* Sc3AlO [Pm-3m]: PBEsol density of states within about 0.4 eV of the Fermi energy 0.640 states/eV per atom
* Ca2YAu2AgIn3 [No. 8]: AM05 density of states within about 0.4 eV of the Fermi energy 0.505 states/eV per atom